rutile (titania), osmium dopant on a titanium site (Os_Ti), charge +2, spin 1, about C2h symmetry, nucleus: Ti with 6 O at 1.90 to 2.10 Å, 3.65 Å from the atom with the most spin, mean of 2 alike by PBEsol on HSE06 geometries (remark: hardly checked against measurements for such a metal) → isotropic ⁴⁷Ti hyperfine coupling a -1.90 MHz, axial ⁴⁷Ti hyperfine coupling b (A∥ = a + 2b) -0.33 MHz